Simulation summary

| Compound | Space group | measured | Theory | Remark | ΔH_f [eV atom⁻¹] |
|---|---|---|---|---|---|
| keatite (silica) | - | SiO2 (alpha quartz, P3121): formation enthalpy -910.94 kJ/mol | r2SCAN+rVV10 | doubtful: it relaxed to a cell whose proportions differ from the given one's by over 8% | -3.04 |
| Ge2Mg2S3Te | Cm | - | PET-MAD-S 1.6 (machine-learned potential) | - | -0.79 |
| Ag2TcI6 | R-3 | - | r2SCAN+rVV10 | - | -0.42 |
| Ac2S2Te | P-3m1 | - | r2SCAN meta-GGA | - | -2.40 |
| WMoVSe6 | Cm | - | rVV10 | - | -0.55 |
| Ti6In2O | Fm-3m | - | r2SCAN meta-GGA | - | -0.82 |
| K2AuI3Br2 | P-1 | - | HSE06 hybrid DFT | - | -0.99 |
| SmPdZn | P-62m | - | DFT (PBEsol) | - | -0.62 |
| Co3GaAl2In | C2/m | - | r2SCAN meta-GGA | - | -0.18 |
| Y2NiZn | P4/mmm | - | DFT-LDA | doubtful: it includes the strain energy of another functional's geometry | -0.36 |
| K3Ag3Sb2 | R-3m | - | vdW-DF3-opt2 | - | -0.35 |
| Hf2ZnN | R-3m | - | vdW-DF3-opt1 | doubtful: it includes the strain energy of another functional's geometry | -1.11 |
| Al2Ga4Te3S3 | Cm | - | DFT-LDA | - | -0.56 |
| InGa4As3Sb2 | R3m | - | r2SCAN-L | doubtful: it includes the strain energy of another functional's geometry | -0.29 |
| Sn4PbGe3Se2Te6 | Pm | - | r2SCAN meta-GGA | doubtful: it includes the strain energy of another functional's geometry | -0.22 |
| MoFe2Pt3 | P4/mmm | - | DFT-LDA | doubtful: it includes the strain energy of another functional's geometry | -0.22 |
| Ga2Ti2O7 | P21/c | - | WC | doubtful: it includes the strain energy of another functional's geometry | -2.53 |
| Lu2AuCu | Pmc21 | - | rMS-RPBEl | doubtful: it includes the strain energy of another functional's geometry | -0.60 |
| ScHfIrCo | F-43m | - | BEEF-vdW | doubtful: it includes the strain energy of another functional's geometry | -0.74 |
| SrRhGe3 | I4mm | - | r2SCAN meta-GGA | - | -0.60 |
| Hf4Zr3TiO4 | Cm | - | MACE-MPA-0 (machine-learned potential) | - | -1.79 |
| Ag3Te | P6_3/mmc | - | OFR2 | doubtful: it includes the strain energy of another functional's geometry | 0.04 |
| Nb3WRh4Ni8 | I4/mmm | - | HSE06 hybrid DFT | - | -0.27 |
| Ta6C5 | C2/m | - | SOGGA | doubtful: it includes the strain energy of another functional's geometry | -0.70 |
| PbSnSe2 | R-3m | - | DFT-LDA | doubtful: it includes the strain energy of another functional's geometry | -0.48 |
| KCN6O2 | P-1 | - | MS1 | doubtful: it includes the strain energy of another functional's geometry | 0.05 |
| In2GaAl3N6 | Pm | - | PET-OMat-S (machine-learned potential) | - | -0.75 |
| La2WMoC3 | Cm | - | DFT (PBEsol) | - | -0.22 |
| Co3Ga2Al2 | R-3m | - | DFT (PBEsol) | - | -0.42 |
| Pd8AuSn2 | Immm | - | SG4 | doubtful: it includes the strain energy of another functional's geometry | -0.37 |
| Sc4IrCuAuIn | P2/m | - | DFT-LDA | doubtful: it includes the strain energy of another functional's geometry | -0.67 |
| Ti12SnPb3 | Imm2 | - | r2SCAN meta-GGA | - | -0.18 |